Simulation summary

formula & case & method & remark & change in transition-state energy from the clean surface, with both energies relative to the gas [eV] \\
\hline
the reaction MoCp(CO)2(NO)* → Mo(CO)2(NO)* + (Cp)* on Mo(110) precovered with 11.4 O per nm² & 1.75 nm² cell & RPBE//rev-vdW-DF2 & the layer has a lower arrangement that the search missed; the layer rearranges into a higher form than its reference, and a lower one may exist; the clean surface's value is doubtful & 4.16 \\
reaction Ir(hfac)(CO)2* → Ir(CO)2* + hfac* on Ir(111) precovered with 1.2 hfac per nm² & 1.61 nm² cell, hfac: hexafluoroacetylacetonate & optB88-vdW//rev-vdW-DF2 & the same calculation in rev-vdW-DF2 missed its lab check on clean surfaces' barriers; the barrier may be too high, as the path starts above the reactants' lowest state; DFT didn't follow the whole path; the clean surface's value is doubtful; it binds differently on the clean surface & 0.36 \\
the reaction SiHCl3* → SiHCl2* + Cl* on Si-terminated tetragonal WSi2(112) precovered with 9.6 CO per nm² & 1.24 nm² cell & RPBE//rev-vdW-DF2 & the layer has a lower arrangement that the search missed; the surface itself rearranges; counts from the reactant's rearranged layer; the top may be too high, as its layer is in a higher form than the reactant's; the search may have missed a lower arrangement of the layer; may include a further rebuilding of the surface; the layer is metastable; it binds differently on the clean surface & 1.53 \\
reaction Rh(acac)3* → Rh(CH$_{3}$C(O)CHC(CH$_{2}$)O)(acac)2* + H* on Rh(211) precovered with 10.1 H per nm² & 1.78 nm² cell, acac: acetylacetonate & RPBE//rev-vdW-DF2 & - & 0.39 \\
splitting of adsorbed CH$_{3}$CH(CH$_{2}$)CH$_{3}$ into adsorbed CH$_{3}$C(CH$_{2}$)CH$_{3}$ and one hydrogen adatom on Al-terminated Al$_{3}$Ta(110) with aluminum predeposited at an areal density of 17.2 atoms/nm² & periodic surface cell of 1.4 square nanometres & RPBE//rev-vdW-DF2 & it binds differently on the clean surface & 0.42 \\
reaction Ru(dmpd)2* → Ru(dmpd)* + dmpd* on Ru(0001) precovered with 7.5 O per nm² & 1.59 nm² cell, dmpd: 2,4-dimethylpentadienyl & optB88-vdW//rev-vdW-DF2 & the same calculation in rev-vdW-DF2 missed its lab check on clean surfaces' barriers; the barrier may be far too high, as the path may not begin at the reactant's lowest pose; the clean surface's value is doubtful; DFT didn't follow the whole path; the saddle is mainly another motion than the bond's breaking; it binds differently on the clean surface & 0.77 \\
the reaction Al(CH3)3* → Al(CH3)2* + CH3* on Al-terminated θ-CuAl2(001) precovered with 2.2 Me-amd per nm² & 1.83 nm² cell, Me-amd: N,N'-dimethylacetamidinate & r2SCAN+rVV10//rev-vdW-DF2 & the same calculation in rev-vdW-DF2 missed its lab check on clean surfaces' barriers; the layer has a lower arrangement that the search missed; the clean surface's cell may differ in width & 0.22 \\
reaction TiCpCl3* → TiCpCl2* + Cl* on Al-terminated Al3Ti(110) precovered with 7.1 CH3 per nm² & periodic surface cell of 1.4 square nanometres & optB88-vdW//rev-vdW-DF2 & the same calculation in rev-vdW-DF2 missed its lab check on clean surfaces' barriers; the layer has a lower arrangement that the search missed; the saddle has no imaginary mode on a rigid slab; the program warned about an electronic state; the search may have missed a lower arrangement of the layer; the layer is metastable; it binds differently on the clean surface & 1.15 \\
reaction Ni(Me-amd)2* → Ni(CH3NC(CH3)NCH2)(Me-amd)* + H* on Al/Ni-terminated NiAl(110) precovered with 5.5 C2H5 per nm² & 1.64 nm² cell, Me-amd: N,N'-dimethylacetamidinate & RPBE//rev-vdW-DF2 & the barrier may be far too high, as the path may not begin at the reactant's lowest pose; counts from the reactant's rearranged layer; the top may be too high, as its layer is in a higher form than the reactant's; the search may have missed a lower arrangement of the layer; getting through the layer probably has a higher barrier; it binds differently on the clean surface & 4.74 \\
splitting of adsorbed SiCl$_{4}$ into adsorbed SiCl$_{3}$ and one chlorine adatom on Si-terminated Mo$_{3}$Si(110) with silicon predeposited at an areal density of 8.9 atoms/nm² & periodic surface cell of 1.35 square nanometres & rev-vdW-DF2 & this method missed its lab check on clean surfaces' barriers; the clean surface's value is doubtful; it binds differently on the clean surface & 0.79 \\
the reaction SiH2I2* → SiH2I* + I* on Si-terminated tetragonal MoSi2(112) precovered with 6.5 Br per nm² & 1.24 nm² cell & r2SCAN+rVV10//rev-vdW-DF2 & the same calculation in rev-vdW-DF2 missed its lab check on clean surfaces' barriers; the layer has a lower arrangement that the search missed; the barrier may be too high, as the path starts above the reactants' lowest state; the surface itself rearranges; the layer rearranges into a higher form than its reference, and a lower one may exist; it binds differently on the clean surface & 2.34 \\
dissociation of adsorbed SiH$_{2}$Cl$_{2}$ into adsorbed SiHCl$_{2}$ and H on the Co-covered, Si-terminated CoSi$_{2}$(111) surface (5.4 Co nm⁻²) & periodic surface cell of 1.12 square nanometres & rev-vdW-DF2 & this method missed its lab check on clean surfaces' barriers; it binds differently on the clean surface; the clean surface's value is doubtful & -2.39 \\